| formula | case | theory | remark | result |
|---|---|---|---|---|
| the aqueous cleavage of the Si-O bond of Si(CH2CH2CF3)(CH3)2-OSiH3 (a cluster model of a silylated oxide or low-k film) by HF | 3 further explicit waters, etchant at 1 mol/L, associative path | PBE0-D3(BJ)/SMD//B3LYP-D4 | this method missed its lab check | Gibbs free energy barrier at 25 °C (largest rise from the reactants or any preceding minimum) 112.9 kJ/mol; log10 of the reaction rate per bond in 1/s from the Eyring equation at 25 °C with 1 M etchant -7.0 |
| splitting of the Si–Si linkage in SiH(OH)2-SiH3 (a molecular model of silicon) by the combined action of HF and H3O⁺ in water | with 3 extra water molecules treated explicitly, 1 mol L⁻¹ preassembled etchant, via an associative pathway | PBE0-D3(BJ)/SMD//B3LYP-D4 | this method missed its lab check | Gibbs free energy barrier at 25 °C (largest rise from the reactants or any preceding minimum) 102.1 kJ/mol; per-bond log10 TST rate (rate in s⁻¹) for 1 M preassociated etchant at T = 25 °C -5.1 |
| the aqueous cleavage of the Si-N bond of Si(NH2)3-NHBH2 (a cluster model of SiBN) by HF2⁻ | 3 further explicit waters, etchant at 1 mol/L, associative path | ωB97M-V/SMD//B3LYP-D4 | this method missed its lab check; probably overstates the barrier, as another protonated group would leave first; ωB97M-V's Si-N barriers are far below those from measured etch rates | overall free-energy barrier ΔG‡ (25 °C, largest climb from the reactants or any earlier minimum, even an off-pathway one) 80.3 kJ/mol; log10 of the reaction rate per bond in 1/s from the Eyring equation at 25 °C with 1 M etchant -1.3; log_10 of the second-order transition-state theory rate constant per bond in M⁻¹ s⁻¹ (25 °C, dilute limit) 2.3 |
| aqueous oxidation of the Si-Sb bond of SiH2(OH)-SbH2 (a cluster model of antimony-doped silicon) by H2O2 with F⁻ | 3 further explicit H2O molecules, [etchant] 1 M, preassociated, alternative path, multistep oxidation pathway | PBE0-D3(BJ)/SMD//B3LYP-D4 | this method missed its lab check; a structure keeps a stray imaginary mode | Gibbs free energy barrier at 25 °C (largest rise from the reactants or any preceding minimum) 64.3 kJ/mol |
| Ge(OGeH3)(GeH3)2-GeH3 + HF2⁻ in water, Ge-Ge bond cleavage (cluster model of native-oxide-capped germanium) | adduct-free direct pathway, 1 M etchant, 3 added explicit waters | r²SCAN-D4/SMD//B3LYP-D4 | this method missed its lab check; ωB97M-V's barriers for Ge and SiGe are far above those from measured etch rates | Gibbs free energy barrier at 25 °C (largest rise from the reactants or any preceding minimum) 119.2 kJ/mol; log10 of the reaction rate per bond in 1/s from the Eyring equation at 25 °C with 1 M etchant -8.1 |
| the aqueous cleavage of the Si-O bond of Si(NH2)3-OSiH3 (a cluster model of silicon oxynitride) by H2PO4⁻ | 3 further explicit waters, etchant at 1 mol/L, an alternative to the lowest path found, associative path | LC-ωPBE-D3(BJ)/SMD//B3LYP-D4 | this method missed its lab check | Gibbs free energy barrier at 25 °C (largest rise from the reactants or any preceding minimum) 100.0 kJ/mol |
| aqueous-phase Ge–H bond breaking by the NH2O⁻ ion in Ge(GeH3)3-H (a molecular model of germanium) | adduct-free direct pathway, 1 M etchant, 3 added explicit waters | ωB97M-V/SMD//B3LYP-D4 | this method missed its lab check; ωB97M-V's barriers for Ge and SiGe are far above those from measured etch rates | Gibbs free energy barrier at 25 °C (largest rise from the reactants or any preceding minimum) 122.9 kJ/mol; log10 of the reaction rate per bond in 1/s from the Eyring equation at 25 °C with 1 M etchant -8.7; log_10 of the second-order transition-state theory rate constant per bond in M⁻¹ s⁻¹ (25 °C, dilute limit) -8.7 |
| Ge cluster model Ge(OH)3-GeH3 undergoing Ge-Ge oxidation by ClO⁻ in water | explicit solvation by 3 extra H2O, etchant conc. 1 M, nonconcerted oxidation, alternate mechanism to the lowest found | ωB97M-V/SMD//B3LYP-D4 | this method missed its lab check; only the oxidant's O transfer was searched, and its Cl transfer may be much faster; ωB97M-V's barriers for Ge and SiGe are far above those from measured etch rates | Gibbs free energy barrier at 25 °C (largest rise from the reactants or any preceding minimum) 82.7 kJ/mol |